Simulation summary

LDA+SOC gives zirconium tantalum carbide (Zr₃TaC) in No. 221 (remark: without LO-TO splitting) a top optical phonon of 547 cm⁻¹. HSE gives intermetallic WZn₂Ag in No. 123 (remark: without LO-TO splitting) a top optical phonon of 208 cm⁻¹. HSE gives cesium strontium manganese bromide (Cs₂SrMnBr₆) in No. 164 (remark: without LO-TO splitting) a top optical phonon of 196 cm⁻¹. LDA gives H₃OI in No. 160 (using the H₃OBr cell parameters) (remark: doubtful: it relaxed to a cell whose proportions differ from the given one's by over 8%; without LO-TO splitting) a top optical phonon of 2764 cm⁻¹. MACE-MPA-0 (machine-learned potential) gives AgZnSbO₄ in No. 82 (remark: without LO-TO splitting) a top optical phonon of 693 cm⁻¹. r²SCAN gives ZnPbF6 in R-3 (remark: without LO-TO splitting) a top optical phonon of 545 cm⁻¹. PET-OMat-S (machine-learned potential) predicts that intermetallic AuPbBi in No. 156 (remark: without LO-TO splitting) has a top optical phonon of 115 cm⁻¹. HSE12 gives Zr2Fe2Al in Immm (+3% uniaxial strain along [100], other dimensions held) (remark: without LO-TO splitting) a top optical phonon of 321 cm⁻¹.